- the gas-phase dissociative ionization e⁻ + GeCl2(OH)2 → GeCl(OH)2 + Cl⁺ + 2 e⁻: ωB97M-V//ωB97X-D3(BJ) (remark: not checked against measurements) 0 K thermochemical limit for the reaction 16.95 eV
- Hf$_{0.5}$Zr$_{0.5}$O$_2$ in the tetragonal P42/nmc structure with Mg replacing 3.12% of the cations, charge-balanced by vacancies on 1.56% of the O sites, ε$_{xx}$ = ε$_{yy}$ = -2% referred to the polar phase's (111) plane, this phase's own lowest-energy orientation, one SQS realization, Zr$_{16}$Hf$_{15}$MgO$_{63}$: r²SCAN+rVV10 (remark: the tetragonal cell is distorted, and is tetragonal only on average) effective coordination number of Mg 4.9, average bond length of Mg 2.062 Å, effective coordination number of Hf 6.5, average bond length of Hf 2.124 Å, effective coordination number of Zr 6.6, average bond length of Zr 2.144 Å
- hexagonal HfIr$_3$B$_4$ (space group P6$_3$/m, #176), structure optimized with r2SCAN: HSE06 hybrid DFT ⟨v$_F$⟩ 3.92 ×10⁵ m/s
- hexafluoroacetylacetone (enol) adsorbed on bare rutile SnO2(110), molecularly adsorbed at 0.78 per nm²: r²SCAN+rVV10 (remark: at best metastable, as a reacted form is lower in r2SCAN+rVV10) net QTAIM charge of the adsorbate -0.19 e, vacuum level shift upon adsorption -0.11 eV
- gas-phase DI channel e⁻ + GaCl$_2$I → 2e⁻ + GaCl$_2$⁺ + I: PBE0-D3(BJ)//ωB97X-D3(BJ) (remark: not checked against measurements) 0 K thermochemical limit for the reaction 11.07 eV
- gaseous HCOCl, name: formyl chloride: binary-encounter-Bethe (BEB) theory on Hartree-Fock orbitals with an ωB97M-V threshold (remark: not checked against measurements) electron-impact TICS at 12 eV 0.0291 Å², electron-impact TICS at 15 eV 0.527 Å², electron-impact TICS at 20 eV 1.69 Å², electron-impact TICS at 30 eV 3.69 Å², electron-impact TICS at 50 eV 5.55 Å², electron-impact TICS at 70 eV 6.10 Å²
- initially clean AlN(10$\bar{1}$0) after adsorption of 13.0 H atoms per nm², periodic surface cell, 0.93 nm² in area: HSE06//r²SCAN+rVV10 highest occupied energy level in the top half of the slab with respect to vacuum -7.93 eV
- gas-phase dissociative ionization e⁻ + RuMeF → RuF⁺ + CH3 + 2 e⁻: PBE0-D3(BJ)//ωB97X-D3(BJ) (remark: not checked against measurements) 0 K thermochemical limit for the reaction 10.74 eV